Sn6Ge5Si [P3m1], Al substituting for Ge (site 2 of 5), 1 in 15 by SCAN -> electronic density of states near the Fermi level (within about 0.4 eV) 0.116 states/eV per atom